* In₂Te₂S in Imm2: r2SCAN+rVV10 theoretical band-gap energy 1.46 eV